## 19H-SiC in P3m1
G0W0@HSE06 results
least direct gap by G0W0 from HSE06: 4.70 eV
excess of the least direct gap over the band gap by G0W0 from HSE06: 1.27 eV
lab value: SiC (3C, F-43m): smallest direct gap 6.0 eV (298 K)